HSE06 gives KHSO3 (space group P-1, No. 2) a calculated bandgap of 6.41 eV. HSE06 gives Ca3LaTe4 (space group Cmmm) a mean density of states in a window of roughly ±0.2 eV centred on E_F of 0.257 states/eV per atom. r2SCAN predicts that KGdSSe (space group R3m) has a formation energy from the elements of -2.08 eV/atom. r2SCAN+D3(BJ) gives C3H9ClSn (space group P2_1/m, No. 11) (at 4 GPa) a volume per atom of 9.0 Å³ per atom. optPBE-vdW gives TaWNiAl5 (space group Pmm2) a formation energy from the elements of -0.25 eV/atom. HSE12s gives Ga4Cu2VZr (space group P4mm, No. 99) (-3% uniaxial strain along [100]) a calculated bandgap of 0.00 eV. PET-MAD-S 1.6 (machine-learned potential) predicts that AgPt4Sr2As3 (space group P-4m2, No. 115) (remark: without LO-TO splitting) has a highest-frequency Γ mode without LO–TO splitting of 223 cm⁻¹. MACE-MPA-0 (machine-learned potential) gives In2Cd2AuIr (space group P4/mmm, No. 123) a C44 of 14.23 GPa, a Hill-averaged Poisson ratio of 0.395, a polycrystalline longitudinal sound velocity of 2.875 km s⁻¹, a shear sound speed (polycrystalline) of 1.196 km s⁻¹ and a Debye temperature Θ_D from the average sound velocity of 141.2 K. AM05 predicts that PdBaAs (space group P-6m2, No. 187) has a mean Fermi velocity ⟨v_F⟩ of 4.323 10⁵ m/s. PBEsol gives face-centered cubic Rh a crystal density of 12.66 g/cm³, a ⟨d_NN⟩ of 2.672 angstrom, a length of lattice vector a of 3.779 angstrom and an average of the 12 shortest interatomic distances from the Rh site of 2.672 angstrom. In experiments on it, the density is 12.44 g/cm³ (at STP) and a = 3.803 Å (fcc, 293 K). HSE06 gives Ga2Al2ScN5 (space group C2, No. 5) a formation energy from the elements of -1.15 eV/atom. PBEsol gives YLa3Ba3O9 (space group R3, No. 146) a calculated direct gap E_g,dir of 2.976 eV. RPA@r2SCAN predicts that TaRuCoPt (space group Pmmm) has a formation energy from the elements of -0.44 eV/atom. r2SCAN+rVV10 gives MoAgP2S6 (space group P2/c, No. 13) a formation energy from the elements of -0.46 eV/atom. PBEsol predicts that Ti3Se (space group Cmcm, No. 63) has a mean density of states in a window of roughly ±0.2 eV centred on E_F of 0.792 states/eV per atom, a Hill-averaged shear modulus G_H of 64.37 GPa, a Young's modulus (Voigt–Reuss–Hill average) of 167.3 GPa, a Hill-averaged Poisson ratio of 0.299, a polycrystalline longitudinal sound velocity of 6.200 km s⁻¹ and a shear sound speed (polycrystalline) of 3.318 km s⁻¹. PBEsol gives AgBa2SbO6 (space group I4/m, No. 87) a bulk elastic modulus of 111 GPa. v2-sregTM gives NiCoCaGe2 (space group P4_2/mmc, No. 131) a mean density of states in a window of roughly ±0.2 eV centred on E_F of 0.466 states/eV per atom, a spin polarization around the Fermi energy of 23.57 % and a largest single-site spin moment (m_max) of 0.865 μB. r2SCAN gives CdRbCl3 (space group Pm-3m, No. 221) (on the lattice of RbMnCl3) a bulk elastic modulus of 60 GPa. B3PW91 gives NiBa4SbO8 (space group Cmmm, No. 65) a calculated bandgap of 1.98 eV. LDA gives PtV2Nb2 (space group Pm, No. 6) (Pm order with 52% unlike pairs) a mean density of states in a window of roughly ±0.4 eV centred on E_F of 1.135 states/eV per atom. LDA predicts that Al12Rh3Ir (space group Imm2, No. 44) has a mean density of states in a window of roughly ±0.4 eV centred on E_F of 0.222 states/eV per atom. LDA gives Sn2AgCo (space group P-3m1, No. 164) a calculated bandgap of 0.00 eV. r2SCAN gives Fe2P2O7 (space group C2/m) (+1% uniaxial strain along [010]) a magnetic moment per atom of 0.73 μB/atom. SOGGA predicts that Co9Zr2Hf (space group R-3m, No. 166) (+2% biaxial strain in the (0001) plane) has a mean density of states in a window of roughly ±0.4 eV centred on E_F of 1.611 states/eV per atom. HSE06+D3 gives Zr2HfSe6 (space group P-31m, No. 162) (P-31m order with 67% unlike pairs) a volume per atom of 25.8 Å³ per atom. r2SCAN gives Hg2Cd2STe3 (space group P3m1, No. 156) (-1% biaxial strain in the (0001) plane) a length of lattice vector a of 4.486 angstrom, a cell length c of 14.93 angstrom, a crystal density of 6.640 g/cm³, a ⟨d_NN⟩ of 2.722 angstrom, a d_min(Hg–first shell) of 2.678 angstrom and a longest center-to-vertex distance in the Hg coordination polyhedron of 2.847 angstrom. r2SCAN+D3(BJ) gives CaSr2Br6 (space group C2/m, No. 12) (+1.5% uniaxial strain along [001]) an E_strained − E_unstrained of 0.650 meV atom⁻¹ and a σ_uniaxial (tensile > 0) of 0.460 GPa. r2SCAN gives MoZr2Sb (space group P4/mmm, No. 123) a calculated bandgap of 0.00 eV. PBEsol+DMFT gives Fe4TiHf (space group P-3m1, No. 164) a calculated bandgap of 0.00 eV. PET-OMat-S (machine-learned potential) gives InAlB8P6Sb4 (space group Pm, No. 6) (-1% uniaxial strain along [010]) an E_strained − E_unstrained of 0.982 meV atom⁻¹ and a σ_uniaxial (tensile > 0) of -1.832 GPa. vdW-DF-C09 predicts that Zr2I4BrCl (space group Pm, No. 6) (at 1.5 GPa) has a mean density of states in a window of roughly ±0.2 eV centred on E_F of 0.366 states/eV per atom. PBEsol gives FeAgClBr3 (space group P1, No. 1) a formation energy from the elements of -0.57 eV/atom.